First-principles data

Compound & Symmetry & Case & Theory & Result \\
\hline
Ir$_2$Mg$_8$Ni & C2/m & Ir-193 Mossbauer data & DFT-r2SCAN & quadrupole splitting (Ir) 0.86 mm/s; field gradient Vzz (Ir) 4.99 ×10²¹ V/m²; field gradient's asymmetry (Ir) 0.87 \\
Sn$_4$TiV & I4/mcm & - & r2SCAN + spin-orbit coupling & orbital moments (spins along c, Ti) -0.039 μB \\
marcasite CoS$_2$ & - & - & r2SCAN + spin-orbit coupling & magnetic anisotropy constant 0.0093 MJ/m³; magnetic anisotropy energy 0.0025 meV per magnetic atom \\
CuO$_2$Rb$_3$ & P2$_1$/c & negative charge carriers (e⁻) & HSE06 + spin-orbit coupling & Seebeck coefficient at 300 K (doping 1e+21 per cm³) -21 μV/K \\